Calculated properties

formula; space group; case; method; remark; e²qQ/h of ⁷³Ge [MHz]; η
rutile GeO2; P42/mnm; substitutional ruthenium on the germanium site (Ru_{Ge}), charge +1, spin 3/2, about D2h symmetry, nucleus: Ge with 6 O at 1.87 to 1.95 Å, 3.48 Å from the atom with the most spin, mean of 4 alike; HSE; the sign means little, as η is near 1; 19.8; 0.91